DFT results

transition-state theory on optB88-vdW//r2SCAN+rVV10 predicts that the reaction MoCl5 → MoCl4* + Cl* on native oxide of Co metal (wurtzite CoO(0001) model, 5.7 bridging OH groups per nm²) (surface cell area 1.40 nm², p = 10 Pa) (remark: r2SCAN+rVV10 missed its lab check on sticking probabilities; a higher saddle may lie on the way; a lower path may exist; includes a rearrangement of the surface; other bonds change too; this method nearly closes the oxide's gap) has a Arrhenius activation energy of the reaction from the adsorbed state (250 °C) of 0.34 eV, a log10 of the rate constant of the reaction from the adsorbed state in s⁻¹ (250 °C) of 9.5 and a log10 of the forward rate per site in s⁻¹, ignoring the reverse reaction (250 °C) of 4.1.
transition-state theory on r2SCAN+rVV10 gives the reaction MoO2Cl2 → MoO2Cl* + Cl* at a full inhibitor layer of trimethoxy(propyl)silane (bound by Si(nPr)(OMe)3 + H* → SiC5H13O2* + CH4O; 2.5 per nm²) on amorphous HfO<sub>2</sub> with 6.7×10¹⁴ OH/cm² (surface cell area 1.19 nm², p = 10 Pa) (remark: not checked against measurements; from a constrained structure, not a true saddle; one patch of a glass that a learned potential made; the top may be a constrained point on the way into the layer; with estimated vibrations) a Arrhenius activation energy of the reaction from the adsorbed state (400 °C) of 0.20 eV, a log10 of the prefactor of the reaction from the adsorbed state in s⁻¹ (400 °C) of 12.2, a log10 of the rate constant of the reaction from the adsorbed state in s⁻¹ (400 °C) of 10.7 and a log10 of the forward rate per site in s⁻¹, ignoring the reverse reaction (400 °C) of 0.3.
transition-state theory on optB88-vdW//r2SCAN+rVV10 gives the reaction Hf(NO3)4 → HfN4O12* (with its ring open) at a full inhibitor layer of butanethiol (bound by BuSH → C4H9S* + ½ H2; 6.1 per nm²) on bare Cu(111) surface (surface cell area 1.48 nm², p = 10 Pa) (remark: not checked against measurements; a higher saddle may lie on the way; a surface atom is drawn up, over an unknown barrier; an unconfirmed saddle; with estimated vibrations) a Arrhenius activation energy of the reaction from the adsorbed state (250 °C) of 2.32 eV, a log10 of the rate constant of the reaction from the adsorbed state in s⁻¹ (250 °C) of -9.4 and a log10 of the reaction probability per collision (250 °C) of -19.5.
transition-state theory on r2SCAN+rVV10 gives the reaction Co(CO)3(NO) → Co(CO)2(NO)* + CO on amorphous Si<sub>3</sub>N<sub>4</sub> surface with 4.3 NH<sub>2</sub> nm⁻² and 4.3 NH nm⁻² (surface cell area 1.16 nm², p = 10 Pa) (remark: this method missed its lab check on sticking probabilities; its edge-sharing tetrahedra may be unusually reactive; one patch of a glass that a learned potential made; the adsorbed and transition states count from slightly different forms of the surface; the slab has a lower form) a Arrhenius activation energy of the reaction from the adsorbed state (250 °C) of 1.09 eV, a log10 of the prefactor of the reaction from the adsorbed state in s⁻¹ (250 °C) of 12.8 and a log10 of the rate constant of the reaction from the adsorbed state in s⁻¹ (250 °C) of 2.3.
transition-state theory on optB88-vdW//r2SCAN+rVV10 gives the reaction Al(iBu)3 → C12H26Al* + H* (by C-H scission; Al(iBu)3 = triisobutylaluminium) on bare Mo(110) surface (surface cell area 1.54 nm², p = 10 Pa) (remark: r2SCAN+rVV10 missed its lab check on sticking probabilities; a lower path may exist; with estimated vibrations) a Arrhenius activation energy of the reaction from the adsorbed state (250 °C) of 0.46 eV, a log10 of the rate constant of the reaction from the adsorbed state in s⁻¹ (250 °C) of 8.8, a log10 of the reverse rate constant in s⁻¹ (250 °C) of 4.7 and a log10 of the reaction probability per collision (250 °C) of 0.0.
transition-state theory on ωB97M-V//r2SCAN+rVV10 gives the reaction C5H9O2* + H2O → tBuCOOH + OH* at a full inhibitor layer of pivalic acid (bound by tBuCOOH + OH* → C5H9O2* + H2O; 2.8 per nm²) on amorphous SiO2 with 4.1 OH per nm² (1.45 nm² cell, gas at 10 Pa) (remark: r2SCAN+rVV10 missed its lab check on layers' densities and losses; a higher saddle may lie on the way; one patch of a glass that a learned potential made; the slab has a lower form) a Arrhenius activation energy of the reaction from the adsorbed state (250 °C) of 0.85 eV, a log10 of the rate constant of the reaction from the adsorbed state in s⁻¹ (250 °C) of 2.3, a log10 of the reverse rate constant in s⁻¹ (250 °C) of 4.3 and a log10 of the reaction probability per collision (250 °C) of -8.6.
transition-state theory on r2SCAN+rVV10 gives the reaction Hf(NMe2)4 → C8H23HfN4* + H* (by C-H scission; Hf(NMe2)4 = tetrakis(dimethylamido)hafnium) at a full inhibitor layer of 1,3-dimethylimidazol-2-ylidene (bound by IMe → C5H7N2* + ½ H2; 3.4 per nm²) on bare W(110) surface (surface cell area 1.48 nm², p = 10 Pa) (remark: not checked against measurements; with estimated vibrations) a Arrhenius activation energy of the reaction from the adsorbed state (250 °C) of 1.44 eV, a log10 of the prefactor of the reaction from the adsorbed state in s⁻¹ (250 °C) of 8.5, a log10 of the rate constant of the reaction from the adsorbed state in s⁻¹ (250 °C) of -5.4, a log10 of the reverse rate constant in s⁻¹ (250 °C) of 5.8 and a log10 of the reaction probability per collision (250 °C) of -18.3.
transition-state theory on optB88-vdW//r2SCAN+rVV10 gives the reaction Ru(EtCp)2 → C14H17Ru* + H* (by C-H scission; Ru(EtCp)2 = bis(ethylcyclopentadienyl)ruthenium) on bare Co(0001) surface (surface cell area 0.84 nm², p = 10 Pa) (remark: r2SCAN+rVV10 missed its lab check on sticking probabilities; a lower, reacted state exists; crowded by its periodic images; the saddle may be that of another motion; with estimated vibrations) a Arrhenius activation energy of the reaction from the adsorbed state (250 °C) of 0.63 eV, a log10 of the rate constant of the reaction from the adsorbed state in s⁻¹ (250 °C) of 6.3, a log10 of the reverse rate constant in s⁻¹ (250 °C) of 3.9 and a log10 of the reaction probability per collision (250 °C) of -0.6.
transition-state theory on optB88-vdW//r2SCAN+rVV10 gives the reaction Ru(tmm)(CO)3 → Ru(tmm)(CO)2* + CO (Ru(tmm)(CO)3 = tricarbonyl(trimethylenemethane)ruthenium) on TiN(111), with a full layer of O in the places of the next N, and H on one O in three (0.93 nm² cell, gas at 10 Pa) (remark: r2SCAN+rVV10 missed its lab check on sticking probabilities; a structure isn't fully relaxed; an approximate top, which may be no true saddle; with estimated vibrations) a Arrhenius activation energy of the reaction from the adsorbed state (250 °C) of 1.67 eV, a log10 of the rate constant of the reaction from the adsorbed state in s⁻¹ (250 °C) of -3.1, a log10 of the reverse rate constant in s⁻¹ (250 °C) of 5.2 and a log10 of the reaction probability per collision (250 °C) of -13.7.
transition-state theory on rev-vdW-DF2//r2SCAN+rVV10 gives the reaction Mo(CO)6 → Mo(CO)5* + CO at a full inhibitor layer of pyridine (bound by pyridine → pyridine*; 0.9 per nm²) on amorphous Al<sub>2</sub>O<sub>3</sub> with 7.2×10¹⁴ OH/cm² (surface cell area 1.11 nm², p = 10 Pa) (remark: not checked against measurements; one patch of a glass that a learned potential made; the slab has a lower form; with estimated vibrations) a Arrhenius activation energy of the reaction from the adsorbed state (250 °C) of 1.06 eV, a log10 of the rate constant of the reaction from the adsorbed state in s⁻¹ (250 °C) of 2.0, a log10 of the reverse rate constant in s⁻¹ (250 °C) of 7.3 and a log10 of the reaction probability per collision (250 °C) of -8.7.
transition-state theory on r2SCAN+rVV10 predicts that the reaction CoCp(CO)2 → C7H4CoO2* + H* (by C-H scission; CoCp(CO)2 = dicarbonyl(cyclopentadienyl)cobalt) at a full inhibitor layer of acetylacetone (enol) (bound by Hacac → C5H7O2* + ½ H2; 2.5 per nm²) on bare Ru(0001) surface (surface cell area 1.57 nm², p = 10 Pa) (remark: not checked against measurements; the inhibitors move aside, over an unknown barrier; with estimated vibrations) has a Arrhenius activation energy of the reaction from the adsorbed state (250 °C) of 0.79 eV, a log10 of the prefactor of the reaction from the adsorbed state in s⁻¹ (250 °C) of 11.6, a log10 of the rate constant of the reaction from the adsorbed state in s⁻¹ (250 °C) of 4.0, a log10 of the reverse rate constant in s⁻¹ (250 °C) of 8.7 and a log10 of the reaction probability per collision (250 °C) of -7.1.
transition-state theory on ωB97M-V//r2SCAN+rVV10 predicts that the reaction OH* + BuPO3H2 → O2P(OH)Bu* + H2O (BuPO3H2 = butylphosphonic acid) on amorphous Ta2O5 with 4.7 OH per nm² (1.27 nm² cell, gas at 10 Pa) (remark: r2SCAN+rVV10 missed its lab check on sticking probabilities; a higher saddle may lie on the way; a lower path may exist; one patch of a glass that a learned potential made; the slab has a lower form; with estimated vibrations) has a Arrhenius activation energy of the reaction from the adsorbed state (250 °C) of 0.16 eV, a log10 of the rate constant of the reaction from the adsorbed state in s⁻¹ (250 °C) of 12.1, a log10 of the reverse rate constant in s⁻¹ (250 °C) of 11.9 and a log10 of the reaction probability per collision (250 °C) of 0.0.
transition-state theory on optB88-vdW//r2SCAN+rVV10 predicts that the reaction [C4H9S]* + MoCl5 → Cl* + [C4H9S]MoCl4 at a full inhibitor layer of butanethiol (bound by BuSH + OH* → C4H9S* + H2O; 4.1 per nm²) on amorphous MoO3 with 4.1 OH per nm² (a model of molybdenum's native oxide) (1.46 nm² cell, gas at 10 Pa) (remark: not checked against measurements; a lower path may exist; from a constrained structure, not a true saddle; one patch of a glass that a learned potential made; with estimated vibrations) has a Arrhenius activation energy of the reaction from the adsorbed state (400 °C) of 1.43 eV, a log10 of the rate constant of the reaction from the adsorbed state in s⁻¹ (400 °C) of 1.7 and a log10 of the reaction probability per collision (400 °C) of -8.7.
transition-state theory on HSE06-D3(BJ)//r2SCAN+rVV10 gives the reaction O-H* + TiCl4 → O-TiCl3* + HCl at a full inhibitor layer of acetic acid (bound by AcOH + OH* → C2H3O2* + H2O; 4.1 per nm²), less one molecule per cell, on amorphous TiO<sub>2</sub> with 4.1×10¹⁴ OH/cm² (surface cell area 1.46 nm², p = 10 Pa) (remark: not checked against measurements; one patch of a glass that a learned potential made; with estimated vibrations) a Arrhenius activation energy of the reaction from the adsorbed state (250 °C) of 0.35 eV, a log10 of the rate constant of the reaction from the adsorbed state in s⁻¹ (250 °C) of 9.7, a log10 of the reverse rate constant in s⁻¹ (250 °C) of 8.6, a Arrhenius activation energy of desorption of the gaseous product (250 °C) of 0.28 eV, a log10 of the rate constant of desorption of the gaseous product in s⁻¹ (250 °C) of 12.5 and a log10 of the reaction probability per collision (250 °C) of 0.0.
transition-state theory on r2SCAN+rVV10 predicts that the reaction Ru(tmm)(CO)3 → Ru(tmm)(CO)2* + CO (Ru(tmm)(CO)3 = tricarbonyl(trimethylenemethane)ruthenium) on amorphous InGaZnO<sub>4</sub> with 6.9×10¹⁴ OH/cm² (surface cell area 1.16 nm², p = 10 Pa) (remark: this method missed its lab check on sticking probabilities; one patch of a glass that a learned potential made; the slab has a lower form; with estimated vibrations) has a Arrhenius activation energy of the reaction from the adsorbed state (250 °C) of 1.47 eV, a log10 of the prefactor of the reaction from the adsorbed state in s⁻¹ (250 °C) of 12.7, a log10 of the rate constant of the reaction from the adsorbed state in s⁻¹ (250 °C) of -1.5, a log10 of the reverse rate constant in s⁻¹ (250 °C) of 8.5 and a log10 of the reaction probability per collision (250 °C) of -11.8.